First-principles data

La3N2Br [P63/mmc] by r²SCAN -> bare Drude plasma energy 2.87 eV, smallest eigenvalue of the unscreened plasma frequency tensor 0.66 eV, lowest plasmon frequency 11.00 eV, quasi-static Q_LSPR (−ε_1/ε_2) at 633 nm 0.26, solar absorptance of an opaque sample 58 %, luminous transmittance of a 10 nm thick film 82 %
Ra₂AmOsO₆ [No. 225], recoil-free γ-ray resonance absorption by osmium-189 by r²SCAN -> Os IS (vs. 189Ir source) 0.15 mm/s
Ca₂Zn₆Sn [No. 164] by r²SCAN -> λ_dip (reflectance) 480 nm, reflectance at the dip 62 %
RbKAuSb [No. 40] by r2SCAN+rVV10 shifted to the HSE06 gap -> static refractive index n(0) 2.71, high-frequency dielectric constant 7.32, refractive index at a wavelength of 589 nm 3.50, Δn (long-wavelength limit) 0.582, optical anisotropy Δn (589 nm) 1.168, photon energy at which the direct absorption coefficient reaches 1 μm⁻¹ 1.94 eV